First-principles data

- low-density non-crystalline InGaZnO₄ (mass density 5.53 g/cm³), O atom (bonded to 2 In, 1 Ga and 1 Zn; 3.58 Å from the defect) at interstitial H (charge -1; as a hydroxyl; nearest metals Zn at 2.4 Å, Ga at 2.5 Å, In at 2.5 Å, In at 2.8 Å and Ga at 3.2 Å): LAK on r2SCAN geometries (remark: such values missed their lab check; a learned potential made the glass; metals trap two of the electrons, and in HSE06 such forms are almost never as stable as charge +1; includes a lasting rearrangement of the glass; the sign means little, as η is near 1) ¹⁷O quadrupolar coupling constant C_Q -2.00 MHz